Computed values

| crystal | system | theory | remark | oxygen-17 quadrupolar coupling C_Q [MHz] |
|---|---|---|---|---|
| amorphous oxide with a metal composition of In:Ga:Zn = 1:3:6 | O atom (bonded to 4 Zn; to 3 Zn without the defect; 3.11 Å from the defect) at an O vacancy holding two H (charge 0; as two H on metals; the missing O was bonded to 1 Ga and 3 Zn; nearest metals Zn at 2.0 Å, Zn at 2.1 Å, Ga at 2.6 Å, Zn at 2.8 Å and Zn at 3.3 Å) | LAK on r2SCAN geometries | such values missed their lab check; a learned potential made the glass | -2.72 |